LiLa3MnO7(10-2) slab (space group P2_1/m)
functional: r²SCAN+U
surface energy: 1.09 J/m2

Cs3BAs2(110) slab (space group C2/c)
functional: r2SCAN
surface energy: 0.19 J/m2

BaPdS2 (space group Cmcm), (010) surface
functional: r2SCAN
surface energy: 0.47 J/m2

Hg2CdTe2S(310) slab (space group Cmc2_1)
functional: r²SCAN+rVV10
surface energy: 0.28 J/m2

Fe2CoB2(101) slab (space group Cmmm)
functional: r2SCAN
surface energy: 2.28 J/m2

ZnHf6N3(30-2) slab (space group P2_1/m)
functional: r2SCAN
surface energy: 1.86 J/m2

Ta2NiSi2 (space group C2/m), (31-1) surface, no spin
functional: r2SCAN
surface energy: 2.24 J/m2

Y2Co15Ga2(21-31) slab (space group R-3m)
functional: r2SCAN
surface energy: 2.09 J/m2

MgZr2Be2(201) slab (space group P4/mbm)
functional: r2SCAN
surface energy: 1.83 J/m2

Mn3FeGe2 (space group Amm2), (010) surface
functional: r2SCAN
surface energy: 1.21 J/m2

HfVSi(001) slab (space group P4/nmm)
functional: r2SCAN
surface energy: 2.45 J/m2

InGa3Se4 (space group P63mc), (11-20) surface
functional: r²SCAN+rVV10
surface energy: 0.78 J/m2

TcPdAl2(111) slab (space group P4/mmm)
functional: r2SCAN
surface energy: 2.01 J/m2

PtIn(51-1) slab (space group C2/m)
functional: r2SCAN
surface energy: 1.11 J/m2

SrAuIn2(112) slab (space group Cmcm)
functional: r2SCAN
surface energy: 0.67 J/m2

Lu2Ru2O7(110) slab (space group Fd-3m)
functional: r2SCAN
surface energy: 1.55 J/m2

Hg4CdSe4S(100) slab (space group Imm2)
functional: r2SCAN
surface energy: 0.24 J/m2

L12 CrPd3(111) slab (space group Pm-3m)
functional: r2SCAN
surface energy: 1.59 J/m2

Y3In (space group P63/mmc), (0001) surface
functional: r2SCAN
surface energy: 0.99 J/m2

SrBe2As2(103) slab (space group I4/mmm)
functional: r²SCAN+rVV10
surface energy: 0.63 J/m2

HfNiRh2(111) slab (space group P4/mmm)
functional: r2SCAN
surface energy: 2.26 J/m2

Cu5O2(AsO4)2(111) slab (space group P-1)
functional: r2SCAN
surface energy: 0.57 J/m2

BaMg12Cd3Te16(211) slab (space group I-43m)
functional: r2SCAN
remark: perhaps lowered by a distortion
surface energy: 0.47 J/m2

Bi4MgO9(010) slab (space group P2/c)
functional: r2SCAN
surface energy: 0.50 J/m2